Simulation summary

monoclinic KVP2S7 (C2) by r2SCAN+SOC → magnetocrystalline anisotropy K 0.0071 MJ/m³, magnetic anisotropy energy (MAE) 0.012 meV per magnetic atom
monoclinic Hg(PF6)Cl (C2) by r2SCAN+rVV10 → electric field gradient Vzz at Hg -33.1 ×10²¹ V/m², asymmetry parameter of the electric field gradient at Hg 0.29, absolute value of eQV_zz/h at the mercury nucleus 309 MHz, highest Hg NQR frequency 157 MHz
Ba4TiN4 (P-1), Pm on Ba's site, site 2i at 0.21 0.01 0.06 by r2SCAN with HSE06 band edges (remark: further charges may be stable; 4f levels left out) → ε(1+/0) − Ev 1.66 eV
SnTe0.5Se0.5 (Pnma), random-alloy phase by DFT-HSE06 → calculated band gap bowing parameter 0.14 eV
orthorhombic Ba8IrPt2Au (Cmmm), 197Au Mössbauer spectrum by DFT-r2SCAN → ΔEQ(Au) 1.28 mm/s, electric field gradient Vzz at Au 11.6 ×10²¹ V/m², asymmetry parameter of the electric field gradient at Au 0.48
cubic diamond (carbon), Ge at a substitutional site (GeC), in the growth environment that most promotes this defect by r2SCAN with HSE06 band edges → formation energy at the VBM for charge state +1 7.06 eV, formation energy at the VBM for charge state 0 6.80 eV
Ru(10-11)/trigonal SiO2(10-10) interface by r2SCAN+rVV10 → interface dipole potential 0.20 eV
Pd2PtIn (Pmmn) by DFT-r2SCAN → electric field gradient Vzz at Pt 3.67 ×10²¹ V/m², asymmetry parameter of the electric field gradient at Pt 1
monoclinic Ag2In2SiSe6 (Cc), free holes by r2SCAN+SOC (remark: The undoped crystal's own electrons and holes change the coefficient by 10 μV/K or more up to 10¹⁸ per cm³ at 900 K, and the second set's often at heavier doping and lower temperature too. Those values hang on the gap, and on giving electrons and holes the same relaxation time. r2SCAN usually makes a gap too narrow. HSE06 gives these bands a gap of 1.41 eV) → (PF/τ)_max (300 K, abs(S) ≥ 100 μV/K) 6.3 ×10¹⁰ W/(m K² s)
cubic Cs2RbNiCl6 (Fm-3m) by DFT-HSE06 → largest absolute integrated magnetization in any Ni atomic sphere 1.17 μ_B
monoclinic ZrVS4 (C2/m) by r2SCAN+SOC → V orbital moment for magnetization along [1 0 0.93] -0.028 μ_B
CoNi (C2) by r2SCAN+SOC → magnetocrystalline anisotropy K 0.24 MJ/m³, magnetic anisotropy energy (MAE) 0.016 meV per magnetic atom, anisotropy field Ba 0.42 T, dimensionless magnetic hardness (κ) 0.38, theoretical (BH)_max 335 kJ/m³ [measured: Co0.5Ni0.5 (alloy, Fm-3m): magnetic anisotropy constant -0.0108 MJ/m³ (293 K, K1; composition in %)]